Computed values

HSE06 gives HfPdCu (No. 129) a calculated electronic band gap of 0.0 eV.
HSE06 gives TaSn (I4/mmm) a density of electronic states g(E) within roughly 0.4 eV on either side of the Fermi level of 0.575 states/eV per atom and a maximum zone-centre vibrational frequency of the computational cell of 196.4 1/cm.
HSE06 predicts that PdIn (Pm-3m) (+2.25% uniaxial strain along [111]) has a calculated electronic band gap of 0.0 eV. Experiment gives unstrained PdIn (B2, Pm-3m) a band gap of 0 eV (a metal, no gap).
MACE-MPA-0 (machine-learned potential) gives NaCaCdInBr6 (R3) a volume of 33 Å^3/atom.
r2SCAN+SOC predicts that BaCaN12 (No. 6) (remark: doubtful) has a harmonic average of the effective mass of holes over crystal directions of 6.396 m0.
PBEsol predicts that PdCdAu2 (No. 22) has a density of electronic states g(E) within roughly 0.4 eV on either side of the Fermi level of 0.267 states/eV per atom, a maximum zone-centre vibrational frequency of the computational cell of 174.0 1/cm and an E_mix (ref. PdAu3 and PdCd3, both I4/mmm) of -116.5 meV atom⁻¹.
B3PW91 predicts that SrInGeH (No. 156) (in the unit cell of SrInSnH) (remark: doubtful) has a calculated electronic band gap of 0.8 eV.
vdW-DF3-opt1 predicts that CuSn4 (Ccce) has a density of electronic states g(E) within roughly 0.2 eV on either side of the Fermi level of 0.436 states/eV per atom.
HSE06 gives YCu4Zn2 (No. 139) (biaxially strained by +1.5% in the (001) plane) a lowest zone-centre optic mode frequency (negative when imaginary) of 92.23 1/cm.
rVV10 predicts that Cd5STe4 (No. 160) has a volume of 34 Å^3/atom.
PET-MAD-S 1.6 (machine-learned potential) predicts that Ta4WV (No. 123) has a heat of formation of 0.0 eV per atom.
rVV10 gives W3SnS6Se2 (No. 156) an elastic stiffness coefficient c33 of 55.28 GPa, an elastic stiffness coefficient c44 of 4.32 GPa and a Poisson's ratio νH in the Hill approximation of 0.306.